Compound; Case; Theory; Remark; Result
neutral P atom interacting with a neutral Rb atom in vacuum; spin-polarized (unrestricted), lowest state found; scalar-relativistic LDA; unlike r2SCAN's; "net number of unpaired spins (0.5 Å apart) 2; net number of unpaired spins (0.6 Å apart) 0.00; net number of unpaired spins (2.2 Å apart) 0.00"
neutral Sr atom interacting with a neutral Nb atom in vacuum; spin-polarized (unrestricted), lowest state found; scalar-relativistic r²SCAN; -; "net number of unpaired spins (0.7 Å apart) 1; net number of unpaired spins (0.8 Å apart) 1; net number of unpaired spins (0.9 Å apart) 1; net number of unpaired spins (1 Å apart) 3; net number of unpaired spins (1.1 Å apart) 1; net number of unpaired spins (1.2 Å apart) 3"
neutral Co atom interacting with a neutral Ru atom in vacuum; spin-polarized (unrestricted), lowest state found; scalar-relativistic CCSD(T); unlike r2SCAN's; "net number of unpaired spins (0.6 Å apart) 1; net number of unpaired spins (1.5 Å apart) 1"
neutral Ga atom interacting with a neutral Xe atom in vacuum; spin-polarized (unrestricted), lowest state found; scalar-relativistic PBE0; unlike r2SCAN's; net number of unpaired spins (0.7 Å apart) 1